According to r²SCAN with independent particles and HSE06's gap, ilmenite TiSnO3 has a theoretical maximum solar cell efficiency for a film 30 nm thick of 1.6 %.
According to r²SCAN with independent particles and HSE06's gap, half-Heusler TiNiSn (space group #216) has a theoretical maximum solar cell efficiency for a film 30 nm thick of 6.9 %.